Calculated properties

Formula  Symmetry  System  Functional  Remark  Mean outward shift of the defect site's first shell of neighbours [Å]  Largest shift of a host atom [Å]
BaCaCuAl  R3m  neutral Al vacancy, 28-atom cell  DFT (r2SCAN)  -  0.200  0.206
Ba3ZnO4  R-3c  Ba_Zn[0] center, 32-atom host supercell  DFT (r2SCAN)  -  0.219  0.298
ordered Zr3Ga0.5Al0.5  P-6m2  V_Zr[0] center (site 1 of 2), 24-atom host supercell  DFT (r2SCAN)  -  -0.061  0.275
NbMoPt14  P4/mmm  V_Pt[0] center (site 3 of 5), 32-atom host supercell  DFT (r2SCAN)  -  -0.029  0.056
ZrTi3Sb2P2  P3m1  neutral Ti-on-Sb antisite (next to 6 Ti), 32-atom cell  DFT (r2SCAN)  -  0.028  0.036
LaBiAl2O6  R3  neutral La-on-Al antisite (site 2 of 2), 40-atom cell  hybrid DFT (HSE06)  -  0.273  0.472
ordered Mg0.25Zn0.75S0.25Te0.75  Amm2  S_Te[0] center (next to 1 Mg and 3 Zn), 32-atom host supercell  DFT (r2SCAN)  -  -0.227  0.280
ordered PbSnSe0.25Te1.75  Cm  V_Pb[0] center (site 2 of 4), 48-atom host supercell  DFT (r2SCAN)  -  0.108  0.141
CaAg2IrF8  P2/m  V_Ag[0] center, 36-atom host supercell  DFT (r2SCAN)  -  0.099  0.356
ordered Pb2SnSe1.5Te1.5  P1  V_Pb[0] center (site 4 of 4), 24-atom host supercell  DFT (r2SCAN)  -  0.012  0.644
ordered BaIn2Ge0.5Sn1.5  P-4m2  V_In[0] center (site 3 of 3), 30-atom host supercell  DFT (r2SCAN)  -  -0.338  0.598
Rh7Ga  Fm-3m  neutral Rh vacancy (next to 12 Rh), 32-atom cell  DFT (r2SCAN)  -  -0.007  0.008
Fe2CoPt5Ni2  P2/m  V_Pt[0] center (next to 6 Fe, 2 Ni and 4 Pt), 40-atom host supercell  DFT (PBEsol)  -  -0.052  0.092
La5AlSe8  I-4  V_La[0] center (site 1 of 2), 28-atom host supercell  DFT (PBEsol)  -  0.161  0.877
ordered Cd0.2Hg0.4Zn0.4Te  Cm  V_Hg[0] center (site 1 of 2), 30-atom host supercell  DFT (PBEsol)  -  -0.310  0.346
GaTaO4  Pnc2  neutral Ta-on-Ga antisite, 24-atom cell  hybrid DFT (HSE06)  -  0.039  0.274
Ba3Cr2S6  R-3c  V_Ba[0] center, 44-atom host supercell  DFT (r2SCAN)  not the ground state  0.069  0.146
Ga2AlN2As  Pm  V_N[0] center (site 1 of 4), 24-atom host supercell  DFT (r2SCAN)  -  0.000  0.308
BaSr2Ti3O9  P4/mmm  neutral Sr vacancy, 30-atom cell  DFT (r2SCAN)  doubtful: the cell's symmetry or starting geometry may have kept it from a lower structure  0.046  0.102
V3Cu  Pm-3n  neutral V vacancy, 32-atom cell  DFT (PBEsol)  -  -0.013  0.131
BaPd4B  Pnma  V_B[0] center, 24-atom host supercell  DFT (r2SCAN)  -  -0.005  0.136
MgZr3Pt2PdIn2  Cm  V_Zr[0] center (13-fold site), 27-atom host supercell  DFT (r2SCAN)  -  -0.019  0.714
Na2ScTlCl6  R3  Sc_Tl[0] center, 40-atom host supercell  DFT (r2SCAN)  -  -0.482  0.565
Y6Sb2AsTe3  P-1  V_Y[0] center (next to 3 Sb and 3 Te), 36-atom host supercell  DFT (r2SCAN)  -  -0.043  0.078
BeHg3Te4  P-43m  V_Hg[0] center, 32-atom host supercell  DFT (r2SCAN)  -  -0.252  0.274
Sr3La3ScSe8  R-3m  V_La[0] center, 30-atom host supercell  DFT (r2SCAN)  -  0.026  0.190
MgCu2SbS4  I-42m  neutral Sb-on-Mg antisite, 32-atom cell  DFT (r2SCAN)  -  0.196  0.239
Mg4Au3Ge  P4/mmm  Ge_Mg[0] center (next to 8 Au and 6 Mg), 32-atom host supercell  DFT (r2SCAN)  -  0.003  0.025
CaLa3In12  P4/mmm  neutral In vacancy (site 1 of 5), 32-atom cell  DFT (r2SCAN)  -  -0.056  0.364
WIr7  Fm-3m  W_Ir[0] center (next to 12 Ir), 32-atom host supercell  DFT (r2SCAN)  -  -0.013  0.013
hilgardite-1A (Ca2H2B5O10Cl)  P1  neutral H vacancy (site 1 of 2), 40-atom cell  DFT (r2SCAN)  -  -0.220  0.803
double perovskite La2CoPtO6  -  V_La[0] center, 40-atom host supercell  DFT (r2SCAN)  -  0.180  0.225